Formula	Symmetry	System	Method	Remark	Result
Pt3Al	I4/mcm	Ta substituting for Al, 1 in 8	PBEsol	-	density of states within about 0.4 eV of the Fermi energy 0.520 states/eV per atom
Ag₂Mg₃Sr	No. 191	Hᵢ⁰, supercell of 36 atoms	HISS	-	density of states within about 0.4 eV of the Fermi energy 0.406 states/eV per atom
Fe₂MnNi₅Pt₂	No. 123	-	PBEsol+DMFT	-	maximum long-time d-shell magnetic moment in the paramagnetic phase 3.331 μB; largest equal-time local magnetic moment of any d shell 3.534 μB
Ti2Cl3Br3	P-62m	neutral Cl interstitial, 24-atom cell, from the pure elements	r2SCAN+rVV10	doubtful: it includes the strain energy of another functional's geometry	E_f 0.30 eV
CaHK₃O₈P₂	No. 12	v(O)⁰ (3-fold site), supercell of 30 atoms	HISS	-	calculated largest energy gap near the Fermi level 5.375 eV; calculated HOMO-LUMO gap 5.375 eV
CSiZr₃	No. 63	-	vdW-DF	-	density of states within about 0.4 eV of the Fermi energy 0.652 states/eV per atom
GeNi₇P₂Sb₂	No. 139	Al(Ge), 1 of 4 replaced	rev-vdW-DF2	-	density of states within about 0.4 eV of the Fermi energy 0.419 states/eV per atom
BiCl₆Li₂Rb	No. 148	-	MACE-MPA-0 (machine-learned potential)	without LO-TO splitting	highest Γ-point phonon frequency 317 cm⁻¹
BiP₂Te₃Y₆	No. 2	Gd(Y) (next to 1 Bi, 2 P and 3 Te), 1 of 18 replaced	PBEsol	-	cell length a 4.157 Å; lattice parameter b 8.522 Å; lattice constant c 9.466 Å; average bond length at the dopant site (6 nearest neighbors) 3.024 Å; volume change per atom 0.161 %
AlCaZn₃	No. 107	(100) surface, t_film = 6.2 Å	PBEsol	-	density of states within about 0.2 eV of the Fermi energy 0.680 states/eV per atom
BaClN₃	No. 11	C(N) (3-fold site), 1 of 18 replaced	r2SCAN	-	energy of substitution 2.58 eV
GeSi4C4Sn	Cm	neutral C vacancy (4-fold site), 30-atom cell	HSE12	-	density of states within about 0.4 eV of the Fermi energy 0.089 states/eV per atom
AsBe₂₆Te₂₇	No. 216	-	OFR2	-	calculated largest energy gap near the Fermi level 1.034 eV; calculated HOMO-LUMO gap 0.000 eV
Ti2RuCoSi2	Pmn21	-	LDA	-	density of states within about 0.4 eV of the Fermi energy 0.721 states/eV per atom
HfMgO₆Y₂	No. 14	F(O) (site 3 of 3), 1 of 24 replaced	r2SCAN	-	energy of substitution 2.03 eV
Hg₅SSeTe₃	No. 8	-	PBEsol	-	cell length a 7.741 Å; lattice parameter b 4.468 Å; lattice constant c 18.45 Å
MoN₂Zn	No. 186	(112̄0) surface, t_film = 4.3 Å	HSEsol	-	ionization energy 5.22 eV
InSe₂V	No. 187	(112̄0) surface, t_film = 8.2 Å	HISS	-	calculated band gap 0.00 eV
Mg₅Pd₄Sn	No. 123	(110) surface, t_film = 8.8 Å	r2SCAN	-	avg. NN distance rNN 2.714 Å; distance between the top and bottom atomic planes of the slab 6.888 Å; smallest interatomic separation 2.597 Å
AuPd₂Pt	No. 12	-	HSE06	-	calculated band gap 0.00 eV
RhSc₃	No. 62	(110) surface, t_film = 7.8 Å	r2SCAN+D3(BJ)	-	work function Φ 3.63 eV
BiScSe₃	No. 160	Ti(Sc), Ti doping level: 14.3%	r2SCAN+D3(BJ)	-	total spin moment ms of the cell 1 μB; largest atomic spin magnetic moment 0.866 μB
Y2HfO5	Cmcm	(001) surface, 16.1 Å film	vdW-DF-C09	doubtful: it includes the strain energy of another functional's geometry	γ_surf 1.58 J/m²
A15 niobium-tin	-	Sb(Nb), 1 of 24 replaced	r2SCAN+SOC	-	density of states within about 0.4 eV of the Fermi energy 0.855 states/eV per atom
C₃Cr₂Y₂	No. 12	P(C) (3-fold site), 1 of 12 replaced	PBEsol	-	density of states within about 0.4 eV of the Fermi energy 0.620 states/eV per atom
Cu₂YZn	No. 62	(100) surface, t_film = 6.8 Å	r2SCAN	-	density of states within about 0.2 eV of the Fermi energy 0.503 states/eV per atom
Mo₄SSe₄Te₃	No. 8	Mo(Se)⁰ (site 4 of 4), pure-element reservoirs, 24-atom supercell	LDA	doubtful: it includes the strain energy of another functional's geometry	E_f 5.49 eV
A15 trimolybdenum silicide	No. 223	Pb(Si), 1 of 8 replaced	r2SCAN	-	cell length a 4.926 Å; average bond length at the dopant site (12 nearest neighbors) 2.843 Å; volume change per atom 2.213 %
NiY₂Zn	-	(110)-oriented slab, thickness of about 10 Å, with substitution of the outermost Y by Cu	BEEF-vdW	-	work function Φ 4.28 eV
Ca₂Pt₃Si₄Ta	No. 21	Ni(Pt) (4-fold site), 1 of 9 replaced	PBEsol	-	density of states within about 0.4 eV of the Fermi energy 0.423 states/eV per atom
Ag2HgSnSTe3	Cm	-	r2SCAN	-	cell length a 8.811 Å; lattice parameter b 9.011 Å; lattice constant c 7.679 Å
NiRh₅	No. 123	(110) surface, t_film = 5.7 Å	BEEF-vdW	-	work function Φ 5.15 eV